According to PBEsol, the (100) surface of ScHfB4 (#12) has a work function φ of 4.09 eV.